Simulation summary

Task: estimate the HSE06 result for Li3MnAsO6 (#5).
Answer: calculated band gap 4.4 eV